{"formula": "Rb2CoAs2", "sg": "Cmcm", "xc": "GGA-PBE", "largest atomic spin magnetic moment [Bohr magnetons]": 1.110}
{"formula": "CaVF7", "sg": "P2_1/m, #11", "xc": "r²SCAN", "largest atomic spin magnetic moment [Bohr magnetons]": 0.000}
{"formula": "VFe2NiP2", "sg": "Pmc2_1, #26", "xc": "GGA-PBE", "largest atomic spin magnetic moment [Bohr magnetons]": 2.380}
{"formula": "Li2Cr4O7", "sg": "C2/c, #15", "xc": "PBE+U", "largest atomic spin magnetic moment [Bohr magnetons]": 2.910}